First-principles data

| Formula | Space group | Theory | Remark | Heat of formation [eV atom⁻¹] | experiment |
|---|---|---|---|---|---|
| tetragonal lanthanum antimonide (LaSb) | P4/mmm, No. 123 | DFT-HSE06 | doubtful: it includes the strain energy of another functional's geometry | -1.23 | LaSb (NaCl type, Fm-3m): formation enthalpy -70.8 kcal/mol, or -1.54 eV/atom |
| rhombohedral BaPdC2O6 | R-3m, No. 166 | DFT-r2SCAN | - | -1.62 | - |